Sn3AlPd12 (space group P4/mmm, tetragonal) by DFT-r2SCAN -> principal EFG component Vzz at the Al site -0.05 ×10²¹ V/m², Al-site field-gradient asymmetry parameter 0.00, Al quadrupolar coupling constant CQ (absolute value) 0.188 MHz, highest ν_NQR(Al) 0.056 MHz
C5H8FNO2 (space group P212121) by r2SCAN+rVV10 -> principal EFG component Vzz at the N site 2.90 ×10²¹ V/m², N-site field-gradient asymmetry parameter 0.91, N quadrupolar coupling constant CQ (absolute value) 1.44 MHz, highest ν_NQR(N) 1.40 MHz, principal EFG component Vzz at the F site 27.2 ×10²¹ V/m², F-site field-gradient asymmetry parameter 0.02
C3H12GaP (space group P2_1/m, monoclinic) by r2SCAN+rVV10 -> principal EFG component Vzz at the Ga site 12.0 ×10²¹ V/m², Ga-site field-gradient asymmetry parameter 0.11, Ga quadrupolar coupling constant CQ (absolute value) 49.4 MHz, highest ν_NQR(Ga) 24.8 MHz, principal EFG component Vzz at the P site -6.95 ×10²¹ V/m², P-site field-gradient asymmetry parameter 0.00
CuCaP2O7 (space group P-1, triclinic) by r2SCAN+U -> principal EFG component Vzz at the Ca site 2.87 ×10²¹ V/m², Ca-site field-gradient asymmetry parameter 0.44, Ca quadrupolar coupling constant CQ (absolute value) 2.83 MHz, highest ν_NQR(Ca) 0.594 MHz, principal EFG component Vzz at the Cu site -21.3 ×10²¹ V/m², Cu-site field-gradient asymmetry parameter 0.23
GaLiRb2Cl6 (space group P-3m1, trigonal) by r2SCAN+rVV10 -> principal EFG component Vzz at the Cl site 12.0 ×10²¹ V/m², Cl-site field-gradient asymmetry parameter 0.18, Cl quadrupolar coupling constant CQ (absolute value) 23.6 MHz, highest ν_NQR(Cl) 11.9 MHz
Au6BaGe2 (space group P4/mmm, tetragonal) by DFT-r2SCAN -> principal EFG component Vzz at the Ba site -2.60 ×10²¹ V/m², Ba-site field-gradient asymmetry parameter 0.00, Ba quadrupolar coupling constant CQ (absolute value) 14.8 MHz, highest ν_NQR(Ba) 7.41 MHz, principal EFG component Vzz at the Ge site 7.33 ×10²¹ V/m², Ge-site field-gradient asymmetry parameter 0.00
C12H9ClN4O3 (space group Cc, monoclinic) by r2SCAN+rVV10 -> principal EFG component Vzz at the Cl site 35.0 ×10²¹ V/m², Cl-site field-gradient asymmetry parameter 0.16, Cl quadrupolar coupling constant CQ (absolute value) 69.2 MHz, highest ν_NQR(Cl) 34.7 MHz
CdHF13As2 (space group P2_1/c, monoclinic) by DFT-r2SCAN -> principal EFG component Vzz at the Cd site 3.69 ×10²¹ V/m², Cd-site field-gradient asymmetry parameter 0.89, principal EFG component Vzz at the H site 4.13 ×10²¹ V/m², H-site field-gradient asymmetry parameter 0.02, H quadrupolar coupling constant CQ (absolute value) 0.286 MHz, highest ν_NQR(H) 0.215 MHz
Ga3Au5Ca2 (space group P-4m2, tetragonal) by DFT-r2SCAN -> principal EFG component Vzz at the Ca site 1.32 ×10²¹ V/m², Ca-site field-gradient asymmetry parameter 0.08, Ca quadrupolar coupling constant CQ (absolute value) 1.31 MHz, highest ν_NQR(Ca) 0.279 MHz
ZnAg11Ca (space group C2/m, monoclinic) by DFT-r2SCAN -> principal EFG component Vzz at the Ca site -0.10 ×10²¹ V/m², Ca-site field-gradient asymmetry parameter 0.81, Ca quadrupolar coupling constant CQ (absolute value) 0.099 MHz, highest ν_NQR(Ca) 0.020 MHz, principal EFG component Vzz at the Zn site -4.77 ×10²¹ V/m², Zn-site field-gradient asymmetry parameter 0.25
AlPt6Ni2 (space group P4_2/mnm, tetragonal) by DFT-r2SCAN -> principal EFG component Vzz at the Ni site 3.99 ×10²¹ V/m², Ni-site field-gradient asymmetry parameter 0.59, Ni quadrupolar coupling constant CQ (absolute value) 15.6 MHz, highest ν_NQR(Ni) 8.25 MHz, principal EFG component Vzz at the Al site -1.03 ×10²¹ V/m², Al-site field-gradient asymmetry parameter 0.77
GaZn2RhCa (space group Imm2, orthorhombic) by DFT-r2SCAN -> principal EFG component Vzz at the Ca site 0.43 ×10²¹ V/m², Ca-site field-gradient asymmetry parameter 0.36, Ca quadrupolar coupling constant CQ (absolute value) 0.420 MHz, highest ν_NQR(Ca) 0.089 MHz, principal EFG component Vzz at the Rh site 5.47 ×10²¹ V/m², Rh-site field-gradient asymmetry parameter 0.98
TcNbP (space group Pnma, orthorhombic) by DFT-r2SCAN -> principal EFG component Vzz at the Nb site -4.66 ×10²¹ V/m², Nb-site field-gradient asymmetry parameter 1, Nb quadrupolar coupling constant CQ (absolute value) 36.1 MHz, highest ν_NQR(Nb) 5.50 MHz, principal EFG component Vzz at the Tc site 2.87 ×10²¹ V/m², Tc-site field-gradient asymmetry parameter 0.61
palladium hexafluoroantimonate (space group P-1, triclinic) by r2SCAN+rVV10 -> principal EFG component Vzz at the Sb site -8.73 ×10²¹ V/m², Sb-site field-gradient asymmetry parameter 0.89, Sb quadrupolar coupling constant CQ (absolute value) 115 MHz, highest ν_NQR(Sb) 30.9 MHz
V2RhC (space group P63/mmc) by DFT-r2SCAN -> principal EFG component Vzz at the C site 0.05 ×10²¹ V/m², C-site field-gradient asymmetry parameter 0.00
SnPdTe (space group Pbca, orthorhombic) by DFT-r2SCAN -> principal EFG component Vzz at the Te site 3.94 ×10²¹ V/m², Te-site field-gradient asymmetry parameter 0.74